r²SCAN-D4//PBE0-D3(BJ) run on gas-phase reaction BH3(NMe3) → BH3 + NMe3 (remark: this method missed its lab check) finished: bond strength as the dissociation enthalpy at T = 298 K = 159.2 kJ mol⁻¹
ωB97M(2)//PBE0-D3(BJ) run on the gas-phase reaction Ru(dmae)3 → Ru(dmae)2 + dmae, dmae: 2-dimethylaminoethoxo (remark: not checked against measurements; a ground state's spin is unsure) finished: bond strength as the dissociation enthalpy at T = 298 K = 295.4 kJ mol⁻¹
PBE0-D3(BJ) run on gas-phase reaction Ir(acac)(C4H6) → Ir(C4H6) + acac, C4H6: butadiene, acac: acetylacetonato (remark: not checked against measurements) finished: bond strength as the dissociation enthalpy at T = 298 K = 493.3 kJ mol⁻¹, reaction entropy ΔS_r (298 K, 1 bar) = 223 J/(mol K)
r²SCAN-D4//PBE0-D3(BJ) run on the gas-phase reaction Zr(NHiPr)(NMe2)3 → Zr(NMe2)3 + NHiPr (remark: not checked against measurements) finished: bond strength as the dissociation enthalpy at T = 298 K = 370.1 kJ mol⁻¹
r²SCAN-D4//PBE0-D3(BJ) run on the gas-phase reaction Ni(tfac)2 → Ni(tfac) + tfac, tfac: trifluoroacetylacetonato (remark: not checked against measurements; a ground state's spin is unsure) finished: bond strength as the dissociation enthalpy at T = 298 K = 399.5 kJ mol⁻¹
PBE0-D3(BJ) run on gas-phase reaction LaCl2(OiPr) → LaCl2 + OiPr (remark: not checked against measurements) finished: bond strength as the dissociation enthalpy at T = 298 K = 478.5 kJ mol⁻¹, reaction entropy ΔS_r (298 K, 1 bar) = 159 J/(mol K)
CCSD(T)//PBE0-D3(BJ) run on gas-phase reaction Ti(NMe2)(OH)3 → Ti(OH)3 + NMe2 (remark: not checked against measurements) finished: bond strength as the dissociation enthalpy at T = 298 K = 306.4 kJ mol⁻¹
ωB97M(2)//PBE0-D3(BJ) run on gas-phase reaction InH2(OMe) → InH2 + OMe (remark: not checked against measurements) finished: bond strength as the dissociation enthalpy at T = 298 K = 331.6 kJ mol⁻¹